Computed values

Within GGA-PBE, the V$_\text{Ge}^{0}$ defect (site 3 of 3) in ordered Sn$_{0.5}$Ge$_{1.5}$SiN$_4$ in Pm, #6 (28-atom cell) (remark: doubtful) is found to have a largest spin moment on one atom of 0.354 μB.